Simulation summary

| Formula | Space group | Case | Functional | Remark | Result |
|---|---|---|---|---|---|
| Ga-site vacancy near the interface of Al2O3 on GaAs(001) terminated by Ga | - | at 0.1 Å into GaAs off interface 1, the cation-terminated GaAs (001) upper face bordering Al2O3, with bonds to 2 As and 3 O | r2SCAN | one site in one model; includes a wider rearrangement of the stack; not converged with the cell's size; the same calculation in HSE06 missed its lab check | defect effective U parameter centered on charge state -1 0.83 eV; defect effective U parameter centered on charge state -2 -0.21 eV |
| hexagonal IrAl3 | P6_3/mmc | decohesion between adjacent (11-20) planes, Na3As prototype, cleavage across a 2.13 Å interplanar gap, each surface terminated by both Ir and Al | RPBE on rescaled r²SCAN geometries | not checked against measurements | relaxed cleavage energy (sum over both faces, 1×1 cell) 2.16 J m-2; unrelaxed work of separation (both surfaces combined) 2.58 J m-2; peak cohesive stress in unrelaxed cleavage, approximated by the stress at r2SCAN's peak-stress opening 21.3 GPa |
| amorphous indium gallium zinc oxide with an atomic ratio of In:Ga:Zn = 1:1:4 | - | O atom (bonded to 4 Zn at 1.92 to 2.13 Å), no defects, quench #5 | LAK on r²SCAN geometries | such values missed their lab check; a learned potential made the glass | ¹⁷O C_Q 2.07 MHz |
| unfunctionalized a-InGaZnO4 | - | reaction N2H4 → NHNH2* + H* (dissociative adsorption), A_cell = 1.16 nm² | rev-vdW-DF2//r²SCAN+rVV10 | r2SCAN+rVV10 missed its lab check on barriers; a lower path may exist; one patch of a glass that a learned potential made | barrier height ΔE‡ referenced to the adsorbed reactant state 0.99 eV; ETS relative to the separated reactants -0.96 eV; reverse barrier 0.24 eV |